Relaxed structures from a DFT study of an N vacancy near the interface of Si3N4 on the polar faces of GaN

They can include metastable forms and reference structures, such as a clean host or a free molecule. Learned potentials proposed many of the starting structures, and made any amorphous part.

A periodic cell (Ga75H21N145Si50, charge +3), relaxed in r2SCAN:
291
Lattice="11.4786 0 0 -0.4415 11.4701 0 -0.2932 -0.2245 23.9293" pbc="T T T"
H 7.231 10.309 0.028
N 10.2 1.189 0.467
N 9.114 4.327 0.502
N 0.046 6.577 0.489
N 6.984 1.96 0.746
N 5.926 5.065 0.704
N 3.299 5.679 0.663
N 1.704 0.394 0.846
N 3.84 2.673 0.826
N 2.208 8.814 0.781
N 10.551 9.597 0.763
N 4.308 11.089 0.786
N 0.814 3.566 0.852
N 8.299 7.344 0.875
N 5.281 8.105 0.96
N 7.432 10.412 1.011
Ga 8.724 2.47 1.233
Ga 1.831 6.981 1.238
Ga 7.769 5.532 1.263
Ga 10.132 7.806 1.332
Ga 9.254 10.938 1.335
Ga 0.428 1.653 1.379
Ga 5.702 3.187 1.365
Ga 10.903 4.829 1.352
Ga 0.851 10.132 1.374
Ga 6.534 0.277 1.458
Ga 3.386 0.87 1.481
Ga 2.618 4.024 1.49
Ga 3.925 9.357 1.515
Ga 7.037 8.626 1.575
Ga 4.839 6.375 1.686
N 8.797 2.484 3.233
N 7.849 5.525 3.244
N 1.739 7.03 3.226
N 0.371 1.722 3.33
N 5.656 3.255 3.332
N 10.948 4.807 3.271
N 10.116 7.822 3.278
N 0.826 10.091 3.338
N 9.233 10.919 3.294
N 6.536 0.188 3.397
N 3.474 0.942 3.41
N 2.585 4.016 3.39
N 3.914 9.361 3.42
N 4.798 6.327 3.529
N 7.013 8.604 3.468
Ga 9.187 4.263 3.93
Ga 1.687 0.423 3.998
Ga 10.095 1.226 3.982
Ga 7.013 1.988 3.954
Ga 3.916 2.726 4.03
Ga 0.795 3.499 3.976
Ga 6.133 4.998 4.028
Ga -0.038 6.572 3.952
Ga 8.352 7.293 3.976
Ga 2.13 8.826 3.995
Ga 10.537 9.622 3.969
Ga 7.468 10.423 4.015
Ga 3.003 5.791 4.056
Ga 5.247 8.126 4.118
Ga 4.349 11.158 4.071
N 10.093 1.22 5.937
N 7.005 1.983 5.917
N 0.811 3.505 5.924
N 9.21 4.272 5.886
N -0.052 6.572 5.903
N 8.344 7.325 5.92
N 2.129 8.853 5.941
N 10.53 9.636 5.918
N 1.688 0.444 5.955
N 3.901 2.742 5.969
N 6.121 5.023 5.957
N 3.013 5.797 5.976
N 5.231 8.101 6.024
N 7.457 10.41 5.955
N 4.342 11.156 6.002
Ga 6.562 0.204 6.6
Ga 3.444 0.961 6.622
Ga 0.378 1.725 6.612
Ga 8.764 2.492 6.568
Ga 5.675 3.236 6.595
Ga 2.569 4.009 6.611
Ga 10.976 4.784 6.56
Ga 7.891 5.545 6.558
Ga 4.79 6.294 6.606
Ga 1.7 7.081 6.603
Ga 10.105 7.86 6.568
Ga 7.022 8.619 6.578
Ga 3.885 9.37 6.621
Ga 0.808 10.136 6.61
Ga 9.221 10.907 6.601
N 8.758 2.499 8.521
N 5.663 3.235 8.543
N 10.989 4.792 8.517
N 7.878 5.565 8.491
N 4.783 6.287 8.549
N 1.71 7.089 8.537
N 10.106 7.899 8.521
N 6.999 8.627 8.516
N 6.545 0.195 8.557
N 3.442 0.969 8.574
N 0.387 1.731 8.583
N 2.573 4.016 8.562
N 3.882 9.359 8.555
N 0.815 10.148 8.579
N 9.215 10.911 8.559
Ga 9.203 4.3 9.113
Ga 6.127 5.018 9.148
Ga -0.064 6.601 9.127
Ga 8.335 7.355 9.11
Ga 5.233 8.086 9.129
Ga 10.085 1.23 9.183
Ga 6.995 1.978 9.18
Ga 3.894 2.749 9.214
Ga 0.824 3.515 9.231
Ga 3.007 5.8 9.196
Ga 2.124 8.862 9.222
Ga 7.444 10.399 9.178
Ga 4.316 11.146 9.173
Ga 1.702 0.444 9.273
Ga 10.542 9.676 9.261
N 9.192 4.346 11.04
N -0.071 6.646 11.049
N 8.337 7.386 11.028
N 10.064 1.253 11.128
N 6.135 4.992 11.103
N 5.238 8.056 11.07
N 7.427 10.401 11.148
N 4.274 11.103 11.112
N 6.993 1.964 11.154
N 3.894 2.761 11.177
N 0.824 3.538 11.24
N 2.996 5.806 11.155
N 2.13 8.842 11.183
N 1.713 0.439 11.261
N 10.547 9.747 11.301
Ga 10.95 4.879 11.633
Ga 6.476 0.158 11.708
Ga 8.774 2.571 11.687
Ga 5.671 3.223 11.749
Ga 7.866 5.632 11.694
Ga 4.794 6.263 11.684
Ga 10.079 7.909 11.721
Ga 6.992 8.598 11.689
Ga 3.92 9.292 11.729
Ga 0.346 1.719 11.846
Ga 1.659 7.061 11.806
Ga 9.126 11.006 11.843
Ga 3.486 0.965 11.861
Ga 2.603 4.051 11.902
Ga 0.908 10.121 11.992
H 3.765 1.134 13.448
H 0.212 1.545 13.394
N 6.114 -0.004 13.55
N 8.939 2.966 13.548
N 10.768 5.224 13.567
N 8.052 5.791 13.621
N 4.999 6.122 13.592
N 9.969 7.836 13.629
N 6.96 8.309 13.591
N 1.383 7.131 13.746
N 4.026 8.701 13.734
N 2.995 4.245 13.831
N 9.032 0.005 13.93
N 5.597 3.144 13.886
H -0.031 4.564 13.968
N 1.517 9.839 13.974
H 6.579 3.382 14.079
Si 9.13 4.592 14.064
Si 8.37 7.434 14.144
H 4.238 9.642 14.102
Si 5.467 7.646 14.18
Si -0.251 6.851 14.257
H 0.477 2.708 14.405
Si 4.613 4.661 14.353
Si 2.349 8.372 14.467
H 9.336 10.983 14.473
Si 5.636 1.336 14.56
Si 6.973 11.166 14.619
Si 8.838 1.718 14.695
N 0.561 3.44 15.122
N 7.269 1.373 15.286
Si 2.162 3.962 15.296
Si 0.872 10.629 15.279
N 1.529 0.842 15.551
N 9.205 4.365 15.738
N 10.646 10.702 15.698
N 4.669 0.531 15.906
N 10.088 1.874 15.919
N 5.649 7.679 15.895
N 8.432 7.848 15.861
N 3.339 2.831 15.968
N -0.423 6.785 16.018
N 6.59 10.191 15.953
Si 10.613 3.492 16.119
N 4.761 4.875 16.089
N 2.756 8.101 16.161
Si -0.112 0.85 16.302
Si 3.042 1.206 16.293
H 9.036 5.149 16.353
N 1.974 5.291 16.432
Si 7.009 8.588 16.447
Si 9.751 7.561 16.916
Si 4.332 7.997 16.874
N 1.228 10.065 16.939
Si 5.277 10.911 16.929
Si 4.658 3.398 16.99
H 6.521 2.09 17.111
Si 0.502 5.802 17.143
Si 3.489 5.449 17.186
Si -0.431 10.227 17.315
N 4.206 9.639 17.507
N -0.352 4.171 17.58
Si 2.47 9.206 17.607
N 5.786 2.412 17.747
H 6.754 5.897 17.857
N 10.238 8.926 17.94
N -0.218 0.375 18.039
N 2.666 1.36 17.96
N 9.322 6.399 18.112
N 4.005 6.78 18.076
N 6.828 0.136 18.216
N 3.597 4.041 18.217
N 7.046 8.745 18.166
H 2.077 0.638 18.35
H 8.864 2.1 18.555
N 0.525 6.798 18.568
Si 7.848 5.847 18.835
Si 7.332 10.343 18.904
Si 2.832 2.713 18.988
Si 10.153 3.923 18.983
Si 5.838 1.311 19.209
N 8.462 4.326 19.267
N 2.095 8.86 19.341
N 9.484 2.192 19.374
Si 10.515 6.487 19.366
Si 10.343 0.622 19.506
Si 10.087 9.272 19.649
N 8.953 10.638 19.553
Si 6.474 8.082 19.721
Si 4.136 6.378 19.796
Si 1.5 7.314 19.927
N 5.004 -0.141 19.985
N 4.155 2.258 20.016
N 1.489 3.028 20.032
N 5.156 5.022 20.032
N 10.999 4.949 20.055
N 2.462 5.923 20.238
N 7.435 6.767 20.273
N 9.835 7.743 20.32
N 4.852 7.95 20.272
N 6.653 9.7 20.347
N 2.205 0.334 20.491
N 6.549 2.47 20.478
Si 8.058 3.225 20.514
Si 1.198 4.666 20.613
N -0.018 9.863 20.587
Si 1.739 10.066 20.594
Si 3.85 0.732 20.798
Si 5.086 3.512 20.802
Si 4.784 9.704 20.83
N 11.033 0.878 21.139
Si 1.166 1.568 21.055
H -0.395 10.632 21.152
Si 8.65 7.291 21.476
N 0.624 7.359 21.56
H 0.102 8.234 21.583
N 3.126 9.85 21.717
Si 7.268 10.026 21.942
N 8.429 0.219 22.192
N 0.822 4.8 22.322
N 9.517 5.905 22.288
N 8.179 8.652 22.349
N 4.252 3.679 22.367
N 5.54 10.106 22.432
N 4.144 0.927 22.465
N 10.314 2.908 22.543
Si 9.902 1.148 22.571
N 1.679 2.198 22.571
Si 9.096 4.183 22.624
Si -0.191 6.176 22.617
H 4.612 6.268 22.579
H 7.672 0.716 22.686
Si 3.384 2.31 23.045
Si 4.064 10.798 22.974
Si 0.47 3.309 23.065
Si 4.354 5.062 23.386
H 1.998 8.661 23.692
H 10.18 9.365 23.672
H 7.956 7.381 23.809
H 5.007 7.852 23.869

A periodic cell (Ga75H21N145Si50, net moment 1 μB), relaxed in r2SCAN:
291
Lattice="11.4786 0 0 -0.4415 11.4701 0 -0.2932 -0.2245 23.9293" pbc="T T T"
H 7.205 10.358 0.03
N 10.154 1.249 0.433
N 0.053 6.598 0.514
N 9.124 4.376 0.578
N 5.909 5.083 0.719
N 3.284 5.692 0.702
N 6.969 1.992 0.782
N 3.816 2.676 0.848
N 2.198 8.828 0.794
N 10.531 9.621 0.763
N 4.294 11.102 0.789
N 1.683 0.405 0.858
N 0.812 3.592 0.874
N 8.285 7.366 0.881
N 5.271 8.121 0.975
N 7.412 10.438 1.016
Ga 8.729 2.494 1.214
Ga 1.827 6.99 1.246
Ga 0.394 1.67 1.337
Ga 7.752 5.554 1.275
Ga 10.126 7.821 1.317
Ga 9.236 10.992 1.288
Ga 6.513 0.301 1.448
Ga 5.675 3.209 1.36
Ga 10.901 4.851 1.368
Ga 0.833 10.15 1.368
Ga 3.363 0.876 1.479
Ga 2.604 4.033 1.503
Ga 3.915 9.376 1.514
Ga 7.03 8.652 1.567
Ga 4.828 6.387 1.69
N 8.785 2.501 3.245
N 1.733 7.044 3.245
N 0.357 1.736 3.323
N 5.642 3.271 3.344
N 10.946 4.822 3.298
N 7.836 5.545 3.265
N 10.106 7.834 3.279
N 0.814 10.097 3.344
N 9.223 10.937 3.28
N 6.524 0.202 3.401
N 3.464 0.95 3.419
N 2.577 4.027 3.41
N 3.905 9.373 3.427
N 4.79 6.342 3.54
N 7.005 8.621 3.469
Ga 7.005 2.004 3.944
Ga 9.179 4.276 3.93
Ga 1.67 0.436 3.981
Ga 10.085 1.24 3.973
Ga 3.906 2.734 4.033
Ga 0.784 3.506 3.976
Ga 6.122 5.011 4.034
Ga -0.046 6.587 3.957
Ga 8.344 7.309 3.975
Ga 2.12 8.838 3.997
Ga 10.52 9.637 3.957
Ga 7.462 10.442 4.004
Ga 2.996 5.801 4.061
Ga 5.241 8.14 4.117
Ga 4.339 11.17 4.071
N 10.085 1.225 5.939
N 6.997 1.99 5.918
N 0.805 3.51 5.931
N 9.203 4.28 5.894
N -0.06 6.581 5.913
N 8.337 7.334 5.925
N 2.124 8.86 5.947
N 10.52 9.643 5.916
N 1.679 0.45 5.951
N 3.894 2.746 5.976
N 6.114 5.029 5.965
N 3.008 5.803 5.985
N 5.228 8.108 6.027
N 7.451 10.418 5.953
N 4.337 11.161 6.006
Ga 6.557 0.211 6.602
Ga 3.436 0.965 6.623
Ga 0.37 1.73 6.611
Ga 8.756 2.497 6.569
Ga 5.669 3.24 6.6
Ga 2.563 4.013 6.616
Ga 10.97 4.789 6.563
Ga 7.885 5.552 6.563
Ga 4.786 6.301 6.611
Ga 1.694 7.087 6.608
Ga 10.098 7.869 6.574
Ga 7.017 8.628 6.582
Ga 3.88 9.376 6.625
Ga 0.799 10.142 6.607
Ga 9.214 10.913 6.603
N 8.753 2.498 8.523
N 5.66 3.235 8.544
N 10.985 4.791 8.518
N 7.875 5.565 8.495
N 4.783 6.287 8.55
N 1.706 7.088 8.538
N 10.102 7.899 8.527
N 6.998 8.628 8.52
N 6.543 0.195 8.559
N 3.439 0.967 8.572
N 0.381 1.73 8.581
N 2.57 4.016 8.563
N 3.881 9.359 8.555
N 0.809 10.143 8.575
N 9.21 10.908 8.561
Ga 9.201 4.299 9.123
Ga -0.067 6.598 9.138
Ga 8.332 7.352 9.123
Ga 5.231 8.085 9.141
Ga 10.08 1.227 9.189
Ga 6.99 1.979 9.192
Ga 3.891 2.747 9.226
Ga 0.823 3.514 9.241
Ga 6.125 5.015 9.163
Ga 3.005 5.801 9.205
Ga 2.123 8.86 9.228
Ga 7.44 10.4 9.195
Ga 4.314 11.145 9.186
Ga 1.697 0.44 9.271
Ga 10.539 9.675 9.278
N 9.193 4.339 11.044
N 8.338 7.374 11.035
N 10.059 1.241 11.127
N 6.135 4.983 11.109
N 2.997 5.805 11.145
N -0.072 6.634 11.054
N 5.242 8.05 11.071
N 4.275 11.097 11.118
N 1.705 0.424 11.239
N 6.991 1.962 11.156
N 3.892 2.754 11.174
N 0.823 3.527 11.237
N 2.137 8.831 11.176
N 7.422 10.397 11.16
N 10.545 9.738 11.309
Ga 6.47 0.16 11.736
Ga 8.773 2.563 11.697
Ga 10.953 4.867 11.656
Ga 7.866 5.62 11.721
Ga 4.792 6.256 11.704
Ga 10.081 7.897 11.743
Ga 6.994 8.587 11.707
Ga 3.925 9.284 11.749
Ga 0.349 1.705 11.845
Ga 5.663 3.214 11.783
Ga 1.66 7.051 11.822
Ga 3.47 0.959 11.873
Ga 2.604 4.053 11.929
Ga 9.122 11 11.874
Ga 0.922 10.107 12.005
H 3.652 1.089 13.438
H 0.223 1.496 13.382
N 8.966 2.944 13.546
N 6.115 0.029 13.573
N 10.787 5.201 13.582
N 8.073 5.762 13.637
N 5.018 6.115 13.593
N 9.974 7.818 13.638
N 6.978 8.286 13.594
N 1.376 7.135 13.742
N 4.051 8.69 13.728
N 2.97 4.284 13.795
N 9.037 -0.013 13.932
N 5.598 3.14 13.876
N 1.565 9.827 13.934
H -0.012 4.541 13.996
H 6.572 3.402 14.076
Si 9.152 4.566 14.087
H 4.248 9.625 14.119
Si 8.38 7.409 14.164
Si 5.485 7.624 14.196
Si -0.242 6.836 14.278
H 0.491 2.652 14.431
Si 4.571 4.664 14.358
Si 2.371 8.345 14.47
H 9.343 10.96 14.479
Si 5.656 1.357 14.628
Si 6.975 11.171 14.641
Si 8.869 1.708 14.711
N 0.581 3.402 15.12
Si 0.903 10.594 15.242
N 7.302 1.379 15.308
Si 2.199 3.917 15.269
N 1.551 0.795 15.538
N 10.67 10.643 15.635
N 9.224 4.302 15.75
N 4.694 0.499 15.93
N 10.136 1.828 15.907
N 3.399 2.755 15.851
N 5.67 7.668 15.902
N 8.43 7.814 15.874
N -0.438 6.752 16.024
N 6.607 10.185 15.963
Si 10.656 3.452 16.147
N 4.724 4.862 16.083
N 2.792 8.059 16.142
Si -0.077 0.78 16.286
Si 3.054 1.196 16.297
H 9.029 5.059 16.394
N 1.964 5.275 16.384
Si 7.019 8.581 16.468
Si 9.729 7.492 16.946
Si 4.35 7.952 16.892
N 1.246 9.974 16.867
Si 4.581 3.376 16.986
Si 5.283 10.891 16.963
Si 0.511 5.764 17.142
H 6.5 2.12 17.159
Si 3.455 5.415 17.204
Si -0.407 10.132 17.249
N 4.219 9.605 17.513
N -0.342 4.187 17.589
Si 2.493 9.173 17.596
N 5.745 2.428 17.772
N 10.236 8.877 17.92
N -0.135 0.25 17.982
N 2.644 1.354 17.955
H 6.758 5.787 17.972
N 9.3 6.332 18.145
N 4.003 6.749 18.093
N 6.81 0.142 18.237
N 3.514 4.019 18.18
N 7.049 8.752 18.176
H 2.057 0.632 18.346
H 8.993 2.095 18.322
N 0.534 6.784 18.561
Si 7.334 10.356 18.913
N 9.71 2.153 19.048
Si 2.814 2.727 18.974
Si 10.17 3.864 19.02
Si 7.846 5.771 18.961
Si 5.816 1.351 19.244
N 2.079 8.873 19.332
Si 10.39 0.621 19.389
Si 10.523 6.464 19.371
N 8.495 4.27 19.451
N 8.969 10.647 19.502
Si 10.094 9.27 19.63
Si 6.487 8.08 19.739
Si 4.181 6.336 19.839
Si 1.515 7.313 19.922
N 4.981 -0.13 20.006
N 4.118 2.28 20.032
N 1.482 3.037 20.044
N 11.024 4.94 20.07
N 2.469 5.927 20.247
N 5.204 5.1 20.253
N 7.471 6.811 20.308
N 9.888 7.748 20.315
N 4.851 7.97 20.263
N 6.656 9.709 20.355
N 2.183 0.35 20.518
N 6.474 2.493 20.54
Si 1.217 4.68 20.62
N -0.031 9.898 20.578
Si 1.724 10.081 20.595
Si 3.828 0.763 20.803
Si 8.001 3.208 20.753
Si 5.054 3.57 20.812
Si 4.775 9.703 20.822
N 10.989 0.951 21.073
Si 1.137 1.598 21.052
H -0.414 10.68 21.119
Si 8.685 7.331 21.467
N 0.669 7.394 21.583
H 0.114 8.248 21.573
N 3.105 9.842 21.726
Si 7.261 10.023 21.948
N 8.384 0.193 22.19
N 0.862 4.838 22.345
N 9.554 5.976 22.328
Si 9.792 1.29 22.412
N 4.197 3.68 22.406
N 8.209 8.68 22.365
N 5.522 10.094 22.444
H 7.584 0.737 22.533
N 4.11 0.931 22.484
N 1.638 2.207 22.59
N 10.309 3.019 22.582
Si -0.163 6.211 22.613
H 4.557 6.315 22.631
Si 9.049 4.279 22.679
Si 4.04 10.796 22.959
Si 3.345 2.316 23.055
Si 0.462 3.356 23.075
Si 4.328 5.074 23.38
H 1.986 8.668 23.703
H 10.159 9.381 23.671
H 7.949 7.4 23.81
H 4.992 7.864 23.883

A periodic cell (Ga75H21N145Si50, charge -1), relaxed in r2SCAN:
291
Lattice="11.4786 0 0 -0.4415 11.4701 0 -0.2932 -0.2245 23.9293" pbc="T T T"
H 7.228 10.281 0.037
N 10.174 1.186 0.497
N -0.018 6.597 0.52
N 9.156 4.324 0.625
N 1.684 0.425 0.846
N 6.999 1.941 0.812
N 3.877 2.723 0.834
N 6.097 4.99 0.839
N 2.147 8.841 0.825
N 10.53 9.613 0.792
N 4.296 11.084 0.784
N 0.802 3.555 0.873
N 3.044 5.773 0.875
N 8.293 7.322 0.929
N 5.247 8.074 0.903
N 7.409 10.38 1.025
Ga 8.742 2.478 1.258
Ga 1.747 7.008 1.334
Ga 10.115 7.813 1.341
Ga 9.224 10.943 1.337
Ga 3.377 0.913 1.43
Ga 0.41 1.675 1.377
Ga 5.712 3.176 1.413
Ga 10.909 4.824 1.368
Ga 7.853 5.508 1.426
Ga 4.74 6.255 1.42
Ga 0.833 10.174 1.38
Ga 6.52 0.255 1.454
Ga 2.604 4.076 1.471
Ga 3.898 9.329 1.484
Ga 6.988 8.584 1.554
N 8.791 2.487 3.284
N 10.953 4.816 3.316
N 1.673 7.08 3.338
N 10.094 7.837 3.309
N 9.21 10.922 3.313
N 6.525 0.184 3.41
N 3.467 0.946 3.395
N 0.351 1.731 3.352
N 5.655 3.247 3.384
N 2.573 3.995 3.418
N 7.877 5.534 3.372
N 4.8 6.316 3.402
N 3.894 9.358 3.409
N 0.804 10.117 3.36
N 6.992 8.598 3.464
Ga 1.68 0.443 3.981
Ga 10.086 1.224 3.994
Ga 7.008 1.984 3.962
Ga 3.901 2.728 4.027
Ga 0.796 3.508 3.983
Ga 9.205 4.256 3.976
Ga 6.099 5.026 4.005
Ga 3.011 5.805 3.975
Ga -0.068 6.583 3.997
Ga 8.341 7.316 4.005
Ga 2.107 8.849 4.009
Ga 10.523 9.632 3.973
Ga 7.445 10.411 4.006
Ga 4.33 11.152 4.047
Ga 5.216 8.079 4.054
N 6.999 1.982 5.938
N 0.798 3.509 5.948
N 9.206 4.27 5.935
N 3.007 5.805 5.947
N 10.518 9.642 5.936
N 1.68 0.454 5.959
N 10.084 1.218 5.961
N 3.893 2.74 5.982
N 6.105 5.032 5.958
N -0.079 6.577 5.953
N 8.331 7.34 5.953
N 5.214 8.097 5.993
N 2.117 8.872 5.963
N 7.443 10.41 5.961
N 4.331 11.158 5.996
Ga 6.548 0.205 6.595
Ga 3.436 0.964 6.618
Ga 0.371 1.731 6.615
Ga 8.754 2.489 6.583
Ga 5.665 3.243 6.585
Ga 2.565 4.023 6.591
Ga 10.969 4.785 6.585
Ga 7.873 5.55 6.556
Ga 4.772 6.298 6.588
Ga 1.697 7.084 6.585
Ga 10.091 7.872 6.591
Ga 6.993 8.621 6.571
Ga 3.88 9.37 6.606
Ga 0.798 10.148 6.613
Ga 9.205 10.907 6.607
N 8.748 2.501 8.539
N 5.656 3.241 8.54
N 10.981 4.795 8.541
N 7.867 5.57 8.497
N 4.775 6.294 8.54
N 1.702 7.095 8.53
N 10.095 7.908 8.545
N 6.984 8.632 8.518
N 3.876 9.363 8.548
N 6.535 0.198 8.56
N 3.433 0.971 8.574
N 0.377 1.733 8.593
N 2.564 4.024 8.555
N 0.802 10.152 8.586
N 9.202 10.913 8.57
Ga 9.192 4.306 9.123
Ga 6.115 5.023 9.15
Ga -0.068 6.607 9.132
Ga 8.321 7.359 9.115
Ga 5.22 8.089 9.132
Ga 10.075 1.232 9.192
Ga 6.981 1.984 9.185
Ga 3.886 2.756 9.21
Ga 0.822 3.519 9.238
Ga 2.999 5.807 9.19
Ga 2.118 8.866 9.22
Ga 7.43 10.402 9.186
Ga 4.306 11.147 9.174
Ga 1.694 0.447 9.275
Ga 10.533 9.683 9.279
N 9.183 4.352 11.048
N 8.328 7.388 11.031
N 10.051 1.253 11.134
N 6.125 4.996 11.102
N 2.988 5.817 11.136
N -0.076 6.65 11.051
N 5.23 8.062 11.068
N 4.266 11.106 11.11
N 6.983 1.973 11.154
N 3.883 2.766 11.164
N 0.815 3.538 11.239
N 2.127 8.848 11.178
N 7.415 10.407 11.157
N 1.701 0.437 11.252
N 10.538 9.753 11.314
Ga 10.947 4.882 11.645
Ga 6.463 0.17 11.718
Ga 8.763 2.577 11.696
Ga 7.853 5.635 11.711
Ga 4.782 6.268 11.694
Ga 10.073 7.909 11.731
Ga 6.982 8.598 11.699
Ga 3.915 9.297 11.744
Ga 0.34 1.718 11.846
Ga 5.653 3.227 11.77
Ga 1.657 7.065 11.814
Ga 3.47 0.973 11.862
Ga 2.596 4.065 11.916
Ga 9.114 11.011 11.868
Ga 0.909 10.121 12.013
H 3.693 1.115 13.434
H 0.207 1.507 13.385
N 8.951 2.967 13.548
N 6.101 0.028 13.552
N 10.777 5.228 13.572
N 8.061 5.788 13.628
N 5.003 6.131 13.585
N 9.966 7.841 13.629
N 6.964 8.302 13.588
N 1.371 7.158 13.733
N 4.032 8.71 13.73
N 2.957 4.3 13.782
N 9.025 0.007 13.933
N 5.58 3.152 13.86
H -0.023 4.566 13.983
N 1.526 9.848 13.966
H 6.554 3.404 14.07
Si 9.141 4.595 14.074
H 4.237 9.645 14.119
Si 8.373 7.434 14.154
Si 5.47 7.639 14.19
Si 4.558 4.678 14.343
Si -0.247 6.862 14.266
H 0.472 2.668 14.405
Si 2.351 8.37 14.475
H 9.323 10.982 14.487
Si 5.613 1.354 14.597
Si 6.957 11.184 14.623
Si 8.839 1.728 14.708
N 0.563 3.418 15.095
N 7.268 1.389 15.284
Si 2.185 3.927 15.252
Si 0.871 10.619 15.28
N 1.516 0.825 15.549
N 9.22 4.352 15.738
N 10.642 10.683 15.695
N 3.376 2.756 15.827
N 4.662 0.481 15.9
N 10.096 1.864 15.919
N 5.655 7.675 15.898
N 8.434 7.851 15.862
N 6.582 10.184 15.927
N -0.426 6.794 16.015
Si 10.639 3.483 16.118
N 4.712 4.865 16.066
N 2.762 8.088 16.148
Si -0.107 0.831 16.31
Si 3.034 1.203 16.294
H 9.043 5.118 16.377
N 1.958 5.288 16.367
Si 7.01 8.592 16.453
Si 9.75 7.559 16.931
Si 4.33 7.957 16.888
N 1.237 10.036 16.922
Si 5.267 10.88 16.931
Si 4.561 3.373 16.957
H 6.475 2.114 17.081
Si 0.517 5.797 17.134
Si 3.448 5.417 17.195
Si -0.418 10.211 17.316
N 4.212 9.607 17.511
N -0.335 4.182 17.565
Si 2.48 9.186 17.615
N 5.715 2.394 17.702
H 6.772 5.927 17.868
N 10.242 8.927 17.945
N -0.192 0.354 18.029
N 2.649 1.364 17.952
N 9.33 6.4 18.115
N 3.985 6.753 18.082
N 6.827 0.126 18.185
N 3.502 4.016 18.154
N 7.058 8.769 18.158
H 2.112 0.624 18.376
H 8.952 2.092 18.461
N 0.549 6.803 18.557
Si 7.846 5.848 18.868
Si 7.346 10.359 18.901
Si 2.822 2.734 18.978
Si 10.166 3.938 18.976
Si 5.841 1.305 19.165
N 8.471 4.314 19.231
N 9.558 2.192 19.288
N 2.091 8.868 19.347
Si 10.53 6.506 19.366
Si 10.386 0.638 19.507
N 8.973 10.662 19.548
Si 6.489 8.094 19.725
Si 10.1 9.283 19.666
Si 4.2 6.311 19.83
Si 1.527 7.304 19.946
N 4.992 -0.134 19.968
N 4.143 2.283 20.014
N 1.472 3.042 20.025
N 11.007 4.968 20.043
N 5.252 5.057 20.129
N 2.479 5.911 20.252
N 7.473 6.82 20.26
N 9.875 7.761 20.326
N 4.862 7.964 20.252
N 6.664 9.724 20.34
N 6.598 2.423 20.351
N 2.217 0.357 20.516
Si 8.114 3.173 20.486
Si 1.199 4.677 20.634
N -0.006 9.901 20.586
Si 1.751 10.088 20.603
Si 5.188 3.515 20.711
Si 3.867 0.77 20.801
Si 4.786 9.709 20.819
Si 1.204 1.615 21.088
H -0.375 10.682 21.14
N 11.055 0.922 21.155
Si 8.657 7.319 21.466
N 0.638 7.362 21.583
H 0.105 8.228 21.578
N 3.134 9.852 21.721
Si 7.279 10.053 21.936
N 8.43 0.245 22.191
N 0.777 4.815 22.331
N 9.471 5.928 22.295
N 8.207 8.697 22.344
N 4.689 3.609 22.395
N 5.546 10.126 22.425
N 4.142 0.942 22.476
H 7.654 0.757 22.633
Si 9.887 1.215 22.573
N 1.768 2.309 22.566
N 10.254 2.943 22.604
Si 8.829 4.232 22.647
Si -0.236 6.177 22.625
H 5.511 6.171 22.662
Si 3.548 2.443 23.029
Si 5.92 4.765 22.976
Si 4.063 10.815 22.962
Si 0.447 3.327 23.076
H 1.917 8.625 23.732
H 10.15 9.373 23.701
H 7.947 7.243 23.845
H 4.995 7.881 23.811
